Simulation summary

At the DFT-LDA level, layered hexagonal phase of GaN containing zinc at 8.33% and hafnium at 8.33% of the cation sites, constrained to stay flat (lattice-matched in plane to wurtzite (0001), biaxially strained by -2%, one SQS supercell (Ga<sub>40</sub>Zn<sub>4</sub>Hf<sub>4</sub>N<sub>48</sub>)) (remark: not checked against measurements) shows an energy referenced to the wurtzite film of 559.2 meV per formula unit.
According to r2SCAN+rVV10, layered hexagonal (held flat) ZnO with Ca on 25% of the cation sites (clamped to the wurtzite phase's (0001) plane at +3% biaxial strain, one quasi-random Zn36Ca12O48 cell) (remark: not checked against measurements) has an energy referenced to the wurtzite film of 62.7 meV per formula unit.
At the DFT-LDA level, layered hexagonal phase of AlN with hafnium on 6.25% of the cation sites and a compensating cation-vacancy concentration of 2.08% of those sites, constrained to stay flat (lattice-matched in plane to wurtzite (0001), biaxially strained by -1%, one SQS supercell (Al<sub>44</sub>Hf<sub>3</sub>N<sub>48</sub>)) (remark: not checked against measurements) shows an energy referenced to the wurtzite film of 396.2 meV per formula unit.
At the DFT (r2SCAN) level, layered hexagonal phase of GaN containing calcium at 8.33% and hafnium at 8.33% of the cation sites, constrained to stay flat (lattice-matched in plane to wurtzite (0001), biaxially strained by -2%, one SQS supercell (Ga<sub>40</sub>Ca<sub>4</sub>Hf<sub>4</sub>N<sub>48</sub>)) (remark: not checked against measurements) shows an energy referenced to the wurtzite film of 531.1 meV per formula unit.
At the DFT (PBEsol) level, layered hexagonal phase of AlN containing zinc at 16.7% and hafnium at 16.7% of the cation sites, constrained to stay flat (lattice-matched in plane to wurtzite (0001), biaxially strained by 0%, one SQS supercell (Al<sub>32</sub>Zn<sub>8</sub>Hf<sub>8</sub>N<sub>48</sub>)) (remark: not checked against measurements) shows an energy referenced to the wurtzite film of 283.7 meV per formula unit.
At the DFT (r2SCAN) level, layered hexagonal (held flat) Al0.75Sc0.25N with Zr on 6.25% of the cation sites and compensating vacancies on 2.08% of the cation sites (clamped to the wurtzite phase's (0001) plane at +3% biaxial strain, one quasi-random Al32Sc12Zr3N48 cell) (remark: not checked against measurements) shows an energy referenced to the wurtzite film of 70.0 meV per formula unit.
At the DFT (r2SCAN) level, layered hexagonal phase of AlN containing magnesium at 16.7% and silicon at 16.7% of the cation sites, constrained to stay flat (lattice-matched in plane to wurtzite (0001), biaxially strained by 0%, one SQS supercell (Al<sub>32</sub>Mg<sub>8</sub>Si<sub>8</sub>N<sub>48</sub>)) (remark: not checked against measurements) shows an energy referenced to the wurtzite film of 438.9 meV per formula unit.
According to DFT (r2SCAN), layered hexagonal phase of AlN containing magnesium at 8.33% and titanium at 8.33% of the cation sites, constrained to stay flat (lattice-matched in plane to wurtzite (0001), biaxially strained by +2%, one SQS supercell (Al<sub>40</sub>Mg<sub>4</sub>Ti<sub>4</sub>N<sub>48</sub>)) (remark: not checked against measurements) has an energy referenced to the wurtzite film of 191.4 meV per formula unit.